Al(111)/MoN(10−11) stack by r2SCAN+rVV10 (remark: this method failed its lab check) => separation work 3.14 J m-2, metal–substrate work of adhesion W_a (not exceeding 2σ_metal) 2.06 J m-2, Young–Dupré contact angle 0 deg
a-B0.9Al0.1O1.29N0.14 on top of GaN by dielectric-dependent PBE0 (remark: a learned potential made the glass) => calculated energy gap of the insulator 8.940 eV
Fm-3m Al(111) on I-42d AgAlTe2(110) by r2SCAN+rVV10 with HSE06 band edges (remark: this method failed a lab check: a barrier's change between two metals on one substrate) => E_c − E_F at the interface 1.03 eV, E_F − E_v at the interface 0.93 eV
kagome CoSn(0001)/α-Ti3SiC2(0001) stack by r2SCAN+rVV10 => ideal work of separation (W_sep) 4.81 J m-2, shortest interatomic distance across the interface 2.21 Å, CPD -0.25 eV